Calculated properties

| Crystal | Symmetry | Functional | Formation energy from the elements [eV per atom] | lab value |
|---|---|---|---|---|
| Bi2Te2Se | P21/m | PET-OMat-S (machine-learned potential) | -0.21 | Bi2Te2Se (R-3m): formation enthalpy = -112 kJ/mol |